{"compound": "cesium dichlorobromide", "space_group": "R-3m", "method": "MS2", "remark": "doubtful: it includes the strain energy of another functional's geometry", "formation enthalpy [eV per atom]": -1.2}
{"compound": "CaPtSi", "space_group": "P4/nmm", "method": "r2SCAN meta-GGA", "formation enthalpy [eV per atom]": -0.8}
{"compound": "Ba4Hg3Ga", "space_group": "Pmm2", "method": "PET-OMat-S (machine-learned potential)", "formation enthalpy [eV per atom]": -0.4}
{"compound": "Li4Ag", "space_group": "I4/m", "method": "DFT-LDA", "remark": "doubtful: it includes the strain energy of another functional's geometry", "formation enthalpy [eV per atom]": -0.1}